Measurements on GaSb (F-43m) find a band gap of 0.68 eV (zinc-blende, direct). LAK predicts that gallium(III) antimonide (GaSb) has a theoretical smallest direct gap of 0.165 eV. HSE06@PBE gives a freestanding sheet of HfZr2S6 (uniaxial ΔL/L0 = +3% along the in-plane direction orthogonal to a shortest lattice vector) a theoretical smallest direct gap of 2.255 eV.